Formula; Symmetry; Theory; Result; experiment
double perovskite Ba2MgWO6; Fm-3m; r2SCAN meta-GGA; "crystallographic density Dx 7.20 g/cm3; formation energy with respect to competing phases -54 meV atom⁻¹; cohesive energy of the solid 6.09 eV atom⁻¹"; -
KNiO2; P2_12_12_1; r2SCAN+U; crystallographic density Dx 3.64 g/cm3; -
Rb2Mn3S4; Ibam; GGA-PBE; "crystallographic density Dx 3.54 g/cm3; formation energy with respect to competing phases -103 meV atom⁻¹; cohesive energy of the solid 3.77 eV atom⁻¹"; density = 3.37 g/cm³ (orthorhombic, Cs2Mn3S4 type, single crystal, pycnometry)
TlBiF6; R-3; GGA-PBE; "crystallographic density Dx 5.75 g/cm3; formation energy with respect to competing phases 157 meV atom⁻¹; cohesive energy of the solid 3.37 eV atom⁻¹"; -
Ti2CoB2; P4/mbm; r2SCAN meta-GGA; "crystallographic density Dx 5.63 g/cm3; formation energy with respect to competing phases 45 meV atom⁻¹; cohesive energy of the solid 6.08 eV atom⁻¹; density of states at the Fermi level 0.39 per eV per atom"; -
FeNi3; P6_3/mmc; GGA-PBE; "crystallographic density Dx 8.65 g/cm3; formation energy with respect to competing phases 11 meV atom⁻¹; cohesive energy of the solid 4.87 eV atom⁻¹; density of states at the Fermi level 0.89 per eV per atom"; -
Au5In; P6322; r2SCAN meta-GGA; "crystallographic density Dx 16.85 g/cm3; formation energy with respect to competing phases -2 meV atom⁻¹; cohesive energy of the solid 3.35 eV atom⁻¹; density of states at the Fermi level 0.28 per eV per atom"; -
K2NaSb; P6/mmm; GGA-PBE; "crystallographic density Dx 1.80 g/cm3; cohesive energy of the solid 1.74 eV atom⁻¹"; -
MgMn2O4; P4_122; r2SCAN meta-GGA; "crystallographic density Dx 4.51 g/cm3; formation energy with respect to competing phases -4 meV atom⁻¹; cohesive energy of the solid 5.15 eV atom⁻¹"; -
ordered Cs1.5Rb0.5O; Pm; r2SCAN meta-GGA; "crystallographic density Dx 4.54 g/cm3; formation energy with respect to competing phases 55 meV atom⁻¹; cohesive energy of the solid 2.46 eV atom⁻¹"; -
CsBaCl3; I4/mcm; r2SCAN+rVV10; "crystallographic density Dx 3.20 g/cm3; formation energy with respect to competing phases 86 meV atom⁻¹; cohesive energy of the solid 4.06 eV atom⁻¹"; -
Ce2Sn3As5; R-3m; r2SCAN meta-GGA; "crystallographic density Dx 6.53 g/cm3; formation energy with respect to competing phases 53 meV atom⁻¹; cohesive energy of the solid 3.90 eV atom⁻¹; density of states at the Fermi level 0.50 per eV per atom"; -